Calculated properties

With HISS, we obtain for an As vacancy near the interface of HfO2 on In-terminated InAs(001) (8.1 Å into the InAs from interface 1, the upper cation-terminated (001) face of InAs against HfO2, at a site bonded to 4 In) (remark: one site in one model; one charge is only metastable; includes a wider rearrangement of the stack; not converged with the cell's size; the same calculation in HSE06 missed its lab check) a defect transition level (-1/-3) above E<sub>V</sub> of InAs of 1.28 eV and a defect transition level (-2/-3) above E<sub>V</sub> of InAs of 1.13 eV. Calculations on the arsenic vacancy near the interface between Al<sub>2</sub>O<sub>3</sub> and In-terminated InAs(001) (5.1 Å deep in InAs, measured from interface 1 (upper cation-terminated (001) face of InAs against Al<sub>2</sub>O<sub>3</sub>), 4 In neighbours) with r2SCAN (remark: one site in one model; one charge is only metastable; the defect moves or rebonds away from this site; the same calculation in HSE06 missed its lab check) yield a defect transition level (-1/-3) above E<sub>V</sub> of InAs of 0.85 eV and a defect transition level (-2/-3) above E<sub>V</sub> of InAs of 0.84 eV.